Calculated properties

Formula & Space group & Method & m$_e$* [m_e] \\
\hline
Eu$_3$As$_2$S$_8$ & R$\bar{3}$c, no. 167 & r2SCAN+rVV10 & 2.00 \\
YHSe & P$\bar{6}$m2, no. 187 & r2SCAN meta-GGA & 0.28 \\
V2SiO4 & Fd-3m & r2SCAN+U & 1.40 \\
BaBiAlSe$_4$ & P2$_1$/m, no. 11 & r2SCAN+rVV10 & 0.77 \\
BiAuS2 & P1 & r2SCAN+rVV10 & 0.40 \\
Cs$_3$Cr$_2$SnCl$_9$ & C2, no. 5 & r2SCAN+U+rVV10 & 0.77 \\
ordered K$_{0.5}$Li$_{0.5}$BBr$_4$ & R$\bar{3}$, no. 148 & r2SCAN+rVV10 & 1.30 \\
NaUI$_6$ & C2, no. 5 & r2SCAN+U & 8.40 \\